Simulation summary

amorphous oxide with a metal composition of In:Ga:Zn = 1:3:6, 21 Ga atoms, quenched, defect-free, sample ID 3 by HSE06 on r²SCAN geometries (remark: such values missed their lab check; a learned potential made the glass) -> average absolute nuclear quadrupole coupling constant C_Q of ⁷¹Ga across all sites 15.0 MHz, average magnitude of C_Q(⁷¹Ga) for the 19 Ga atoms bonded to 4 O 15.8 MHz
HfAl in Cmcm, #63, hafnium-on-aluminum-site plus aluminum monovacancy pair by r2SCAN (remark: not checked against measurements; uses lower magnetic states in which it wasn't relaxed) -> complex binding energy (Al vacancy and Hf on Al's site, energy released on pairing) 0.23 eV
α-quartz silicon(IV) oxide in P3221, #154, Pt interstitial (Pt_{i}), charge -1, spin 1/2, about C1 symmetry, nucleus: Pt with 1 Si at 2.20 Å and 2 O at 2.34 to 2.35 Å, part of the defect and with the most spin by r²SCAN on HSE06 geometries (remark: this charge is never the stable one) -> Voronoi spin population of the atom 0.546 electrons
gaseous PtMe2(cod), name: (1,5-cyclooctadiene)dimethylplatinum by binary-encounter-Bethe (BEB) theory on Hartree-Fock orbitals with an ωB97M-V threshold (remark: not checked against measurements; Hartree-Fock's electronic state may differ from DFT's) -> electron-impact ionization rate constant (Maxwellian EEDF, Te = 2 eV) 9.9e-16 m³/s, electron-impact ionization rate constant (Maxwellian EEDF, Te = 3 eV) 7e-15 m³/s, electron-impact ionization rate constant (Maxwellian EEDF, Te = 5 eV) 4.2e-14 m³/s, electron-impact ionization rate constant (Maxwellian EEDF, Te = 10 eV) 2.1e-13 m³/s
the gas-phase ion-pair formation e⁻ + NEtMe2 → NMe2⁻ + C2H5⁺ + e⁻, parent molecule: ethyldimethylamine by r²SCAN-D4//ωB97X-D3(BJ) (remark: not checked against measurements) -> minimum energy thermochemically required for the reaction at 0 K 10.73 eV
gas-phase dissociation SiF(NHMe) → SiF + NHMe by PBE0-D3(BJ)//ωB97X-D3(BJ) (remark: not checked against measurements) -> bond dissociation energy D_0 4.26 eV
SiH3 on the (110) surface of molybdenum precovered with 8.0 oxygen atoms per nm², periodic surface cell of 1.12 square nanometres by rev-vdW-DF2 (remark: the layer rearranges into a higher form than its reference, and a lower one may exist; an adsorbed state may be short-lived) -> shortest adsorbate-to-substrate Si–Mo bond distance 2.52 angstrom, shortest adsorbate-to-substrate H–Mo bond distance 1.86 angstrom, max. Si-H bond length (adsorbate) 1.72 angstrom
elementary step CH3CH2CH2* → CH3CHCH2* + H* on the Ru/Si-terminated (110) surface of RuSi in the CsCl structure type by r²SCAN+rVV10//rev-vdW-DF2 (remark: not checked against measurements) -> ΔE_rxn (species adsorbed separately) -0.05 eV
gas-phase reaction BMe2(OtBu) → BMe2(OH) + Me2C=CH2 by transition-state theory on ωB97M(2)//PBE0-D3(BJ) (remark: not checked against measurements) -> log10 of the HPL rate constant k∞ in s⁻¹ at 200 °C -11.6, log10 of the HPL rate constant k∞ in s⁻¹ at 300 °C -7.1, log10 of the HPL rate constant k∞ in s⁻¹ at 400 °C -4.0
otherwise hydrogen-terminated 4H-SiC(0001) surface with steps one bilayer high, reaction C3H8(g) → CH(CH3)2* + H* (dissociative adsorption) at two neighbouring atoms of a step's edge (bare C and bare C), 2.62 nm² simulation cell by HSE06-D3(BJ)//r²SCAN+rVV10 (remark: r2SCAN+rVV10 missed its lab check on barriers; a spin crossing wasn't calculated) -> transition-state energy relative to the adsorbed state 0.60 eV, saddle-point energy relative to the separated reactants 0.26 eV, backward reaction barrier 2.60 eV, maximum uphill energy along the reaction pathway, from any state to any later one 0.60 eV
freestanding HfO2 membrane with (010) faces and 4 cation layers, derived from the polar oIII polymorph (Pca2_1), bulk polarization along c, pristine surfaces by HSE06 on r²SCAN+rVV10 geometries (remark: not checked against measurements) -> bulk energy of the parent phase with respect to monoclinic P21/c bulk 72.4 meV per cation
cleavage of the Hf–O bond of the hafnium silicate cluster model HfF3-OSi(OH)3 by OH⁻ in water, reactants plus 3 explicit H2O, etchant conc. 1 M, hydrolysis route by ωB97M-V/C-PCM//B3LYP-D4 (remark: this method missed its lab check; no saddle was found, so a constrained structure stands in for it; includes the metal's uptake of water; the metal may hold too few waters; forms with a further bridge, which can be much lower, were left out) -> Gibbs energy of activation Δ‡G from separated reactants (hafnium–oxygen bond cleavage, T = 25 °C) -118.4 kJ mol⁻¹
surface decomposition of CH2OH* to HCHO* + H* on the Al termination of RuAl(100) by harmonic transition-state theory on optB88-vdW//rev-vdW-DF2 (remark: the same calculation in rev-vdW-DF2 missed its lab check on barriers) -> base-10 logarithm of the forward reaction rate constant in s⁻¹ at 200 °C 8.0, base-10 logarithm of the forward reaction rate constant in s⁻¹ at 300 °C 8.8, base-10 logarithm of the forward reaction rate constant in s⁻¹ at 400 °C 9.3, log10 of the site-normalized backward rate constant in s⁻¹ at unit coverages, 300 °C 3.8
MoO⁺ formation from gas-phase MoOBr (e⁻ + MoOBr → MoO⁺ + Br + 2e⁻) by PBE0-D3(BJ)//ωB97X-D3(BJ) (remark: not checked against measurements; a ground state's spin is unsure) -> minimum energy thermochemically required for the reaction at 0 K 11.69 eV
bare Ge(100), with buckled dimers (p(2×2)), reaction PCl3 → PCl2* + Cl*, 1.28 nm² cell by r²SCAN+rVV10 -> r(P–Ge) for the bond formed, product structure 2.37 angstrom, r(Cl–Ge) for the bond formed, product structure 2.21 angstrom
Cl on Se's site beside a vacancy of Se across the layer in free-standing monolayer 2H-WSe2 by rev-vdW-DF2 (remark: not checked against measurements) -> complex binding energy (neutral pair from neutral constituents, energy released on pairing) 0.68 eV
gaseous Al(NH2)2, name: diamidoaluminium by ωB97M-V//ωB97X-D3(BJ) -> r_rms of the orbital vacated on vertical ionisation 1.7 angstrom
Cu2O(100) with 5.6 bridging OH per nm² (a model of copper's native oxide), reaction Mo(NtBu)2(NMe2)2 → Mo(NtBu)2(NMe2)* + NMe2* (with further changes of bonds; Mo(NtBu)2(NMe2)2 = bis(tert-butylimido)bis(dimethylamido)molybdenum), 1.43 nm² cell, gas at 10 Pa by transition-state theory on rev-vdW-DF2//r²SCAN+rVV10 (remark: this method missed its lab check on sticking probabilities; a lower path may exist; other bonds change too; the product can fall back, so it assumes a further step that takes 1 s; with estimated vibrations) -> log10 of the site-normalized net reaction rate in s⁻¹ at 150 °C, with competing channels neglected -7.4, log10 of the site-normalized net reaction rate in s⁻¹ at 250 °C, with competing channels neglected -7.2, log10 of the site-normalized net reaction rate in s⁻¹ at 350 °C, with competing channels neglected -7.3, log10 of the site-normalized net reaction rate in s⁻¹ at 450 °C, with competing channels neglected -8.8
wurtzite ZnO with Sr on 25% of the cation sites, stress-free, one quasi-random Zn36Sr12O48 cell, uniform polarization reversal through the layered hexagonal structure by r2SCAN (remark: not checked against measurements) -> polarization reversal barrier 143.7 meV per formula unit, ΔE(reversed − initial), same dopant site occupancy 10.0 meV per formula unit, Psp (half the switching charge along c) 71.3 μC/cm²
amorphous Si3N4 with 4.3 NH2 and 4.3 NH per nm², Mo(CO)6 adsorbed on a full inhibitor layer of CF3COOH (bound by CF3COOH + NH2* → C2O2F3* + NH3; 3.4 per nm²), less one molecule per cell,, 1.16 nm² cell by rev-vdW-DF2//r²SCAN+rVV10 (remark: not checked against measurements; one patch of a glass that a learned potential made; the slab has a lower form) -> molecular adsorption energy (negative if bound) -0.53 eV
isolated Be⁰–Os⁰ atom pair, lowest electronic state obtained, classical binary collision, repulsive part of the potential only, osmium on beryllium at rest, incident energy in the lab frame by scalar-relativistic r²SCAN (remark: not checked against measurements) -> −(1/N)(dE/dx)_n at E = 2211 eV 447 eV Å², −(1/N)(dE/dx)_n at E = 6632 eV 763 eV Å², −(1/N)(dE/dx)_n at E = 22108 eV 1200 eV Å², −(1/N)(dE/dx)_n at E = 66324 eV 1600 eV Å²
oxidative addition of CH3CH2I to Ir(acac)(CO)2 to form Ir(C2H5)(acac)I(CO)2 in the gas phase, acac: acetylacetonate by ωB97X-D3(BJ) -> activation entropy at 298 K and 1 bar relative to the separated reactants on the singlet surface -165.0 J/(mol K), ΔZPVE from the separated reactants to the singlet TS -3.9 kJ mol⁻¹
polar orthorhombic (Pca21) HfO2 with Al on 6.25% of the cation sites and compensating vacancies on 1.56% of the O sites, (111) film at -1% biaxial strain, one quasi-random Hf30Al2O63 cell, uniform polarization reversal with oxygen crossing the cation planes, through Pbcm by r²SCAN+rVV10 -> VTS per cation 31.92 Å3, calculated Eg (at the transition state) 3.99 eV
elementary step (CH3)2NNH2* + * → N(CH3)2* + NH2* on Cu(111) by rev-vdW-DF2 -> r‡(N–N), breaking bond 2.17 angstrom, imaginary frequency of the transition state (magnitude, rigid slab) 269 cm⁻¹, net charge on the adsorbate at the saddle point (Bader partitioning) -0.30 e, ZPE difference between transition state and initial state -0.15 eV